First-principles data

Formula	Symmetry	System	Method	Result
Fe₂MnPdPt₂	P4mm	lattice fixed to that of MnFe₂PdNi₂	LDA	density of states within about 0.2 eV of the Fermi energy 1.122 states/eV per atom; DOS spin polarization near E_F 16.81 %; largest on-site spin moment 2.562 Bohr magnetons
AgAl₄Ni₂	I4mm	-	PBEsol	density of states within about 0.2 eV of the Fermi energy 0.229 states/eV per atom
CdSn2Se2Te	I4/mmm	-	r2SCAN	density of states within about 0.2 eV of the Fermi energy 0.187 states/eV per atom
Ir₃Si₄	R-3m	-	OFR2	density of states within about 0.2 eV of the Fermi energy 0.283 states/eV per atom
DyPtPb	F-43m	on the lattice of DyAuPb	PBEsol	density of states within about 0.2 eV of the Fermi energy 3.625 states/eV per atom; ⟨v_F⟩ 0.918 10⁵ m/s; DOS spin polarization near E_F -70.55 %; largest on-site spin moment 4.751 Bohr magnetons
Co₂NiPt	Pmmm	-	PBEsol	density of states within about 0.2 eV of the Fermi energy 1.120 states/eV per atom; ⟨v_F⟩ 2.780 10⁵ m/s; DOS spin polarization near E_F -70.40 %; Hill shear modulus 119.9 GPa; Hill Young's modulus E_H 308.8 GPa; largest on-site spin moment 1.737 Bohr magnetons
In₂S₃Sb₂Te₃	P2/m	sheared by +1.2% between the [100] and [010] axes	HSE06+D3(BJ)	density of states within about 0.2 eV of the Fermi energy 0.165 states/eV per atom
Co₄NNi₄	I4/mmm	-	rev-vdW-DF2	density of states within about 0.2 eV of the Fermi energy 1.453 states/eV per atom; DOS spin polarization near E_F -60.84 %; largest on-site spin moment 1.183 Bohr magnetons
orthorhombic perovskite strontium molybdenum trioxide	Imma	sheared by +6.75% between the [100] and [001] axes	HSE06	density of states within about 0.2 eV of the Fermi energy 0.322 states/eV per atom; strain energy E_s 18.34 meV atom⁻¹; tangential stress 6.465 GPa
Mo₅TaW₃	Imm2	-	LAK	density of states within about 0.2 eV of the Fermi energy 0.402 states/eV per atom
Au₃CuLa₄	Pmm2	lattice fixed to that of La₄Ir₃Cu	PBEsol	density of states within about 0.2 eV of the Fermi energy 0.864 states/eV per atom
Ni₂RhW	P4/mmm	-	r2SCAN+rVV10	density of states within about 0.2 eV of the Fermi energy 1.271 states/eV per atom; ⟨v_F⟩ 2.235 10⁵ m/s